DFT results

When cubic AuIr2 (Fd-3m) is calculated with DFT (r2SCAN), the density of states within about 0.2 eV of the Fermi level is 1.039 states/eV per atom, the spin polarisation near the Fermi level is -53.35 %, the largest spin moment on one atom is 0.683 μB, the Drude plasma energy (mean over directions) is 5.255 eV and the resistivity times mean free path, ρλ (mean over directions) is 9.800 10⁻¹⁶ Ω m².

We ran vdW-DF3-opt2 on HfSi (Fm-3m) and found that its density of states within about 0.2 eV of the Fermi level is 0.278 states/eV per atom and its mean Fermi velocity is 4.404 10⁵ m/s.

When tetragonal Ga2ZnAgSr (I-4m2) is calculated with r2SCAN+SOC, the density of states within about 0.2 eV of the Fermi level is 0.424 states/eV per atom.

We ran PBEsol+SOC on cubic GaAgSrCa (F-43m) and found that its density of states within about 0.2 eV of the Fermi level is 0.750 states/eV per atom and its mean Fermi velocity is 4.990 10⁵ m/s.

We ran DFT-PBEsol on orthorhombic Ti2BaN3 (Immm) and found that its density of states within about 0.2 eV of the Fermi level is 0.360 states/eV per atom, its shear modulus (Hill average) is 88.94 GPa, its Young's modulus (Hill average) is 228.1 GPa, its Drude plasma energy (mean over directions) is 3.198 eV, its resistivity times mean free path, ρλ (mean over directions) is 18.89 10⁻¹⁶ Ω m² and its Poisson's ratio (Hill average) is 0.282.

When trigonal AlLaSi2 (P-3m1) is calculated with optPBE-vdW, the density of states within about 0.2 eV of the Fermi level is 0.331 states/eV per atom.

When rhombohedral In4CuSb4S (R3m) is calculated with DFT-PBEsol, the density of states within about 0.2 eV of the Fermi level is 0.473 states/eV per atom.

When hexagonal tantalum arsenide (TaAs) (P-62m) is calculated with DFT (LDA), the density of states within about 0.2 eV of the Fermi level is 0.453 states/eV per atom.